formula & space group & case & functional & volume per atom [Å³ per atom] \\
\hline
AgGaSc & P-6m2 & -0.75% uniaxial strain along [1-100] & PET-MAD-S 1.6 (machine-learned potential) & 18.3 \\